DFT results

crystal, symmetry, system, theory, substitution energy [eV]
AgInSe₂O₈, "C2/m, no. 12", "substitutional F on the O site (F_O) (site 2 of 3), 1 in 32", DFT (r2SCAN), -0.53